DFT results

Task: estimate the HSE06 on r2SCAN geometries result for a Zn atom (bonded to 4 O; 3.74 Å from the defect) at an O vacancy holding two H (charge +2; as one H on metal and a hydroxyl; the missing O was bonded to 3 In and 1 Zn; nearest metals In at 2.1 Å, In at 2.1 Å, In at 2.6 Å, Zn at 2.7 Å and Ga at 3.2 Å) in a-InGaZnO4 obtained at a quenching rate of 3 K ps⁻¹ (remark: such values missed their lab check; a learned potential made the glass).
Answer: quadrupole coupling C_Q of ⁶⁷Zn -26.6 MHz